Computed values

## Sr$_{5}$CaAl$_{2}$O$_{8}$F$_{2}$ (space group Fmm2), Mg substitutional on Al ($\mathrm{Mg_{Al}}$)
HSE06 results
remark: further charges may be stable
E(0/−) - E$_{VBM}$: 0.87 eV
E$_{CBM}$ - E(0/−): 5.12 eV

## CuCdF$_{4}$ (space group I4/mcm), (112) face, top layer F, then 2 F, from the bulk band edges
HSE06 results
E$_{vac}$ − E$_{CBM}$: 3.86 eV

## Ni$_{x}$Zn$_{1-x}$WO$_{4}$ (x = 0.125) (space group P2/c), statistically disordered mixed crystal
r2SCAN+U results
mean nearest-neighbor Ni–O bond distance: 2.07 Å
mean nearest-neighbor Zn–O bond distance: 2.10 Å

## stannite Cu$_{2}$MnSnS$_{4}$, (001) face, top layer half a layer of Cu, then 2 S, from the bulk band edges
HSE06 results
E$_{vac}$ − E$_{CBM}$: 4.22 eV

## Sr$_{6}$ZrO$_{8}$ (space group Fm$\bar{3}$m), missing Sr atom ($\mathrm{v_{Sr}}$)
r2SCAN with HSE06 band edges results
E(−/2−) - E$_{VBM}$: 1.55 eV
E$_{CBM}$ - E(−/2−): 3.75 eV

## CoSb2O4 (space group P42/m), (100) surface, ending in SbO2 over Sb (out of Sb2O2) and O, from the bulk band edges
r2SCAN+U results
ionization potential: 6.58 eV

## ScCuSi (space group P$\bar{6}$2m), (10$\bar{1}$0) face, top layer Sc, then Si
r²SCAN results
surface formation energy: 1.93 J/m2

## Cr$_{2}$AlC MAX phase (space group P6$_{3}$/mmc), Hf as a dilute alloying solute
r²SCAN results
remark: it replaces Cr
ΔH$_{soln}$ (at solute saturation): 1.89 eV
volume change: 8.9 Å³ per solute atom

## GaN, F–S defect pair ($\mathrm{F_{N}}$–$\mathrm{S_{N}}$)
r²SCAN results
lowest energy found relative to the nearest-neighbour configuration for defects 4.5 Å apart in charge state +3: -0.24 eV

## LuNiGa$_{4}$ (space group Cmcm), (112) face, top layer Ga, then Ni
r²SCAN results
surface formation energy: 1.07 J/m2

## ZnGaAlO$_{4}$ (space group Imma), (001) face, top layer half a layer of Zn, then Al$_{2}$O$_{4}$, from the bulk band edges
HSE06 results
ionization potential: 7.53 eV

## Ba$_{2}$Zr$_{7}$O$_{16}$ (space group R$\bar{3}$), Mn substitutional on Zr ($\mathrm{Mn_{Zr}}$), position 3a, x/a = 0, y/b = 0, z/c = 0
HSE06 results
remark: further charges may be stable
E(2+/0) - E$_{VBM}$: 0.62 eV
E$_{CBM}$ - E(2+/0): 4.80 eV
E(0/−) - E$_{VBM}$: 2.26 eV
E$_{CBM}$ - E(0/−): 3.17 eV
E(−/2−) - E$_{VBM}$: 3.01 eV
E$_{CBM}$ - E(−/2−): 2.42 eV

## Zr$_{5}$Pb$_{3}$O (space group P6$_{3}$/mcm), (0001) face, top layer half a layer of Zr$_{2}$O, then Zr$_{3}$Pb$_{3}$
r²SCAN results
directionally averaged tensile surface stress: 1.8 N/m

## tetragonal LaOF (space group P4/nmm), S substitutional on F ($\mathrm{S_{F}}$)
HSE06 results
E(2+/+) - E$_{VBM}$: 1.03 eV
E$_{CBM}$ - E(2+/+): 5.33 eV
E(+/−) - E$_{VBM}$: 2.05 eV
E$_{CBM}$ - E(+/−): 4.31 eV

## Sr$_{2}$YTaO$_{6}$ (space group I4/m), (001) face, top layer O, then 2 Sr, from the bulk band edges
HSE06 results
ionization potential: 5.29 eV

## La$_{3}$Co$_{2}$Al$_{3}$ (space group C2/m), (20$\bar{1}$) face, top layer half a layer of La, then La and Al
r²SCAN results
surface formation energy: 1.02 J/m2

## VNiP (space group Pnma), (100) surface, ending in V over Ni
r²SCAN results
outward relaxation of surface V atoms relative to the slab center: -0.32 Å

## EuSn (space group Cmcm)
r²SCAN results
formation enthalpy: -0.81 eV/atom

## Zr5NiSb3 (space group P63/mcm), (10-10) surface, ending in Sb over Zr
r²SCAN results
workfunction: 4.10 eV

## Ba(NH$_{3}$)(BH$_{4}$)$_{2}$ (space group Pnma), (001) face, top layer H, then 2 H
r²SCAN results
E − E$_{VBM}$ of occupied surface states: 0.21 eV
unoccupied surface-state depth (E$_{c}$ − E$_{ss}$): 0.29 eV
directionally averaged tensile surface stress: 0.1 N/m

## Y$_{3}$Au$_{3}$Bi$_{4}$ (space group I$\bar{4}$3d), Zr substitutional on Y ($\mathrm{Zr_{Y}}$)
DD-RSH-CAM results
E(+/0) - E$_{VBM}$: 0.60 eV
E$_{CBM}$ - E(+/0): 0.00 eV

## BaPtAsO$_{6}$ (space group P312), (10$\bar{1}$0) face, top layer half a layer of BaO$_{2}$, then Pt
r²SCAN results
workfunction: 4.78 eV

## GaP, O substitutional on P ($\mathrm{O_{P}}$)
HSE06 results
E(+/0) - E$_{VBM}$: 1.34 eV
E$_{CBM}$ - E(+/0): 0.93 eV
E(0/−) - E$_{VBM}$: 1.75 eV
E$_{CBM}$ - E(0/−): 0.52 eV
measured: GaP (F-43m): defect level above the valence band = 1.452 eV (for O, deep donor, O0/O+ transition, P site), defect level below the conduction band = 0.897 eV (for O, deep donor)

## h-BN (space group P63/mmc), Be on B's site next to Mg on B's site
r²SCAN results
remark: Be_B–Mg_B(-2) has rearranged away from the named sites
pairing energy ($\mathrm{Be_{B}}^{-}$ + $\mathrm{Mg_{B}}^{-}$ → ($\mathrm{Be_{B}}$-$\mathrm{Mg_{B}}$)$^{2-}$, > 0 is attractive): 0.03 eV

## Ag$_{3}$RhF$_{6}$ (space group C2/m), (100) face, top layer F, then Ag, from the bulk band edges
HSE06 results
ionization potential: 7.40 eV

## 4H-SiC (space group P63mc), C on Si's site next to interstitial N
HSE06 results
remark: C_Si–N_i(-1) can rearrange into a lower defect; C_Si–N_i can rearrange into a lower defect
M$_{tot}$ (q = -1): 0 μB

## Sr$_{4}$RhTaO$_{8}$ (space group Cmmm), Ta on the Rh site ($\mathrm{Ta_{Rh}}$), optimal growth conditions for forming the defect
r2SCAN with HSE06 band edges results
remark: further charges may be stable
ΔH$_{f}$ (E$_{F}$ = E$_{VBM}$ + E$_{g}$/2): 1.12 eV

## rutile RhO$_{2}$, (110) face, top layer O, then Rh$_{2}$O$_{2}$
r²SCAN results
directionally averaged tensile surface stress: 1.0 N/m

## Y2CoRu3 (space group R-3m), (0001) surface, ending in Co over Y
r²SCAN results
workfunction: 3.36 eV

## perovskite MnVO$_{3}$ (space group Pnma), (010) face, top layer MnO, then O
r²SCAN results
workfunction: 3.90 eV

## Cu$_{10}$Te$_{4}$S$_{13}$ (space group Cm), Te on the Cu site ($\mathrm{Te_{Cu}}$), position 2a, x/a = 0, y/b = 0, z/c = 0
r2SCAN with HSE06 band edges results
zero-phonon line energy E$_{ZPL}$ for capture of an electron by the defect with charge +1: 0.78 eV
E$_{rel}$ (e⁻ capture at q = +1): 0.44 eV
mean phonon energy E$_{ph}$ for capture of an electron by the +1 charge state: 15 meV
lower bound on the Huang–Rhys factor S for electron capture in charge state +1: 30.4
classical NMP barrier (e⁻ capture, initial charge state +1): 0.06 eV

## Sr$_{2}$GaAlSe$_{5}$ (space group Cmc2$_{1}$), F substitutional on Se ($\mathrm{F_{Se}}$), Wyck. 4a, frac. coords. 0 0.28 0.02, most defect-favoring growth limit
r2SCAN+rVV10 with HSE06 band edges results
formation energy at the VBM for charge state +1: -0.37 eV
formation energy at the VBM for charge state 0: 1.87 eV
formation energy at the VBM for charge state -1: 4.67 eV